First-principles data

r2SCAN meta-GGA gives c-boron nitride a vibrational free energy (50 K) of 159 meV/atom, a vibrational free energy (100 K) of 159 meV/atom, a vibrational free energy (200 K) of 159 meV/atom, a vibrational free energy (298 K) of 157 meV/atom, a vibrational free energy (600 K) of 133 meV/atom and a vibrational free energy (1000 K) of 60 meV/atom.
r2SCAN meta-GGA predicts that tetragonal Bi<sub>2</sub>Ni<sub>4</sub>ZrHf<sub>2</sub>Sb<sub>2</sub> in I-42m, tetragonal (T/K = 300) has a frequency below which heat is carried (50%) of 44 cm-1 and a frequency below which heat is carried (90%) of 110 cm-1.
r²SCAN+rVV10 predicts that rhombohedral AcSI in R-3m, rhombohedral has a volume of 38.1 Å³ per atom.
r²SCAN+U gives BaPr2NiO5 in Immm a highest mode slope of 9.2 cm-1/GPa, a highest mode Gruneisen parameter of 1.74, a least Gruneisen parameter of modes from 50 cm-1 of 0.8 and a bulk modulus of 127 GPa.